Calculated properties

crystal & symmetry & system & method & remark & result \\
\hline
Sc$_{5}$SiS$_{4}$ & I4/m, No. 87 & - & MS1 & - & density of states within about 0.4 eV of the Fermi energy 0.401 states/eV per atom \\
Cr3Co & Pm-3n & neutral Cr vacancy, 32-atom cell & r2SCAN meta-GGA & doubtful & mean radial shift ⟨Δr⟩ of the defect's first neighbours (negative if inward) -0.030 Å; maximum atomic displacement in the host lattice 0.199 Å \\
Cd$_{6}$S$_{5}$Se & R3, No. 146 & indium substituting for cadmium (InCd) (site 1 of 4), on 1 of 12 sublattice sites & DFT (PBEsol) & doubtful & ΔE$_{sub}$ 0.9 eV \\
α-PbO2 & Pbcn & (010) surface, 8.9 Å film & DFT-LDA & doubtful: it includes the strain energy of another functional's geometry & specific surface energy 1.3 J/m^2 \\
ScIrGa$_{2}$ & - & (110)-cut slab, roughly 8 angstroms thick, using the ordered phase's crystallographic axes & HSE06 hybrid DFT & - & density of states within about 0.2 eV of the Fermi energy 0.478 states/eV per atom \\
CsCl-type RhIn & Pm-3m, No. 221 & titanium substituting for rhodium (TiRh), on 1 of 16 sublattice sites & r2SCAN meta-GGA & doubtful & ΔE$_{sub}$ 1.1 eV \\
antiferrodistortive SrTiO$_{3}$ & - & platinum substituting for titanium (PtTi), on 1 of 8 sublattice sites & HSE06 hybrid DFT & doubtful: it includes the strain energy of another functional's geometry & ΔE$_{sub}$ 8.5 eV \\
ordered Hf$_{0.25}$Zr$_{0.75}$Sb$_{0.5}$P$_{0.5}$ & P3m1, No. 156 & neutral hafnium vacancy (VHf), supercell size: 32 atoms, reference: pure elements & optB88-vdW & doubtful: it includes the strain energy of another functional's geometry & ΔE$_{f}$ 3.1 eV \\